* MgNiP [P4/nmm]: r2SCAN energy of formation -0.64 eV per atom
* BaSrPb₄Te₆ (barium strontium lead telluride) [No. 12]: r2SCAN+rVV10+SOC energy of formation -0.93 eV per atom
* Al₂Ga₂PN₃ [No. 160]: LDA energy of formation -0.90 eV per atom
* Cu-Pt compound CuPt [No. 51]: HSE06 energy of formation -0.16 eV per atom
* VCdCu₂S₂Se₂ [No. 42]: SevenNet-0 (machine-learned potential) energy of formation -0.47 eV per atom
* ordered Ba₀.₂₅Ca₀.₇₅Se [No. 194]: PBEsol energy of formation -2.03 eV per atom
* Ag-Cu-Al compound AgCuAl₂ [No. 47]: r2SCAN (remark: doubtful: it includes the strain energy of another functional's geometry) energy of formation -0.07 eV per atom
* Mn-Pt-Cu compound Mn₂Pt₃Cu [No. 123]: BEEF-vdW energy of formation -0.38 eV per atom
* Co₂NiGe₃ (cobalt nickel germanide) [No. 12]: r2SCAN (remark: doubtful: it relaxed to a cell whose proportions differ from the given one's by over 8%) energy of formation 0.09 eV per atom
* Mg₂BaP₂O₈ [No. 148]: r2SCAN+D3(BJ)-ATM energy of formation -3.00 eV per atom
* AlInAsSb [No. 160]: TM (remark: doubtful: it includes the strain energy of another functional's geometry) energy of formation -0.09 eV per atom
* Li₂TlBiBr₆ (lithium thallium bismuth bromide) [No. 148]: HSE06 energy of formation -1.23 eV per atom
* Sc₂SnS (scandium tin sulfide) [No. 166]: PET-OMAD-S (machine-learned potential) energy of formation -1.37 eV per atom
* HgZnCuBS₄ [No. 82]: MS1 (remark: doubtful: it includes the strain energy of another functional's geometry) energy of formation -0.39 eV per atom
* In₅N₂PSbAs [No. 8]: PBEsol energy of formation 0.07 eV per atom
* K₃ScCl₆ (potassium scandium chloride) [No. 148]: LDA energy of formation -2.24 eV per atom